Computed values

r2SCAN predicts that LiFeF6 (space group R-3) (remark: doubtful: two programs disagree under PBEsol) has a largest spin moment on one atom of 2.387 μB.
HSE06 gives NbVF6 (space group I4/mmm, No. 139) (ε_[110] = -0.5%, uniaxial) a largest spin moment on one atom of 2.391 μB, an energy relative to the unstrained cell of 0.293 meV/atom and a uniaxial stress, positive in tension of -1.126 GPa.